Simulation summary

TaNb₁₂Sb₃ (space group Pmmm, no. 47) by GGA-PBEsol => DOS near EF (about ±0.4 eV) 0.754 states/eV per atom, modulus of rigidity (Hill average) 86.07 GPa, E_VRH 223.7 GPa, ν (Hill average) 0.300
TiFeAs (space group P-62m) by HSE06 hybrid DFT => calculated band gap 0.00 eV
HfCuGeSi (space group P4/nmm, no. 129) by GGA-PBEsol => average volume per atom 15.4 Å^3/atom
Ta5WMo4 (space group P4/mmm) by GGA-PBEsol => bulk modulus B0 250 GPa
cadmium telluride (space group Pnma, no. 62), (001) surface, 11.5 Å thin film by HSE06 hybrid DFT => mean nearest-neighbour distance 2.800 angstrom, distance between the top and bottom atomic planes of the slab 9.869 angstrom, minimum distance between any two atoms 2.720 angstrom
MgZr₃N₄ (space group I4/mmm, no. 139), As atom occupying a N lattice site (next to 2 Mg and 4 Zr), 1 out of 20 by GGA-PBEsol => substitution energy E_sub 4.46 eV
Sc₃RuPt₂ (space group P-3m1, no. 164), (10-10) surface, 15.8 Å thin film by r²SCAN+SOC => E_vac − EF 3.58 eV
Ba₂Pt₃ (space group Cmce, no. 64), (110) surface, 7.3 Å thin film by AM05 (remark: doubtful: it includes the strain energy of another functional's geometry) => γ_surf 1.16 J/m^2